At the DFT-HSE06 level, Hf_{Ca} in Ca6 Se8 Y1 (I4/mmm, no. 139) (1 of 12 replaced) shows a substitutional energy of -1.86 eV.
At the DFT-HSE06 level, Al_{Ge} (next to 1 Ge, 2 Ir and 1 Rh) in Ca2 Ge4 Ir1 Rh1 (Amm2, no. 38) (1 of 16 replaced) (remark: doubtful: it includes the strain energy of another functional's geometry) shows a substitutional energy of -0.51 eV.
According to DFT-HSE06, Ga_{Si} in Cd1 P2 Si1 (I-42d, no. 122) (1 of 8 replaced) (remark: doubtful: it includes the strain energy of another functional's geometry) has a substitutional energy of 1.01 eV.
According to DFT (LDA), S_{N} in Al3 N1 Zr5 (P63/mcm, no. 193) (1 of 4 replaced) (remark: doubtful: it includes the strain energy of another functional's geometry) has a substitutional energy of 0.97 eV.
According to DFT-r2SCAN, Li_{Co} in Co1 Ta2 (I4/mcm, no. 140) (1 of 8 replaced) has a substitutional energy of 2.42 eV.
At the r2SCAN+SOC level, Mg_{Nb} in Nb3 Te1 (Pm-3n, no. 223) (1 of 24 replaced) shows a substitutional energy of 1.55 eV.
According to MACE-MPA-0 (machine-learned potential), Al_{Sn} (site 2 of 2) in Ru4 Sc1 Sn3 (I4/mmm, no. 139) (1 of 12 replaced) has a substitutional energy of -0.84 eV.
According to DFT-HSE06, P_{S} (4-fold site) in As1 Na1 S2 (Cc, no. 9) (1 of 16 replaced) (remark: doubtful: it includes the strain energy of another functional's geometry) has a substitutional energy of 1.73 eV.
At the r2SCAN+rVV10 level, Si_{O} (next to 1 Sn) in K2NiF4-type Ba2SnO4 (1 of 20 replaced) (remark: doubtful: it includes the strain energy of another functional's geometry) shows a substitutional energy of 8.30 eV.
According to PET-OMat-S (machine-learned potential), Si substituting for As (site 1 of 2) in B5N3As2 (Cm) (1 in 6) has a substitutional energy of -0.86 eV.
At the DFT-r2SCAN level, Cu_{Rh} (site 2 of 2) in Al1 Rh6 V1 (P4/mmm, no. 123) (1 of 24 replaced) shows a substitutional energy of 0.46 eV.
At the DFT-PBEsol level, Ti_{In} in Cu2 In1 S4 Tl1 (I-4, no. 82) (1 of 4 replaced) shows a substitutional energy of -1.38 eV.
According to DFT-r2SCAN, Sn_{Ru} in Ba3 O9 Ru2 Zr1 (P63/mmc, no. 194) (1 of 4 replaced) has a substitutional energy of -1.31 eV.
According to PET-OMAD-S (machine-learned potential), Pb substituting for Si (site 2 of 2) in SnSiGe2 (P-4m2) (1 in 6) has a substitutional energy of 0.53 eV.
At the DFT-PBEsol level, Sc_{Hf} (15-fold site) in As4 Hf2 Pd4 Ti1 (P1, no. 1) (1 of 6 replaced) shows a substitutional energy of -0.54 eV.
According to DFT-r2SCAN, Zr substituting for Ti (next to 3 Al, 12 Mn and 1 Ti) in Ti3Mn8Al (P3m1) (1 in 9) has a substitutional energy of 0.42 eV.